First-principles data

1. NdZnAsO in P4/nmm, no. 129, (101) surface, outermost layer Nd, subsurface ZnO, from the bulk band edges: DFT-r2SCAN (remark: 4f levels left out) electron affinity 1.77 eV
2. baddeleyite-type HfO2, (S_O + V_Hf) complex: DFT-r2SCAN (remark: S_O–v_Hf can rearrange into a lower defect; v_Hf(-4) may not be converged) binding energy (positive if they attract) (S_O(0) + v_Hf(-4) → S_O–v_Hf(-4)) 1.98 eV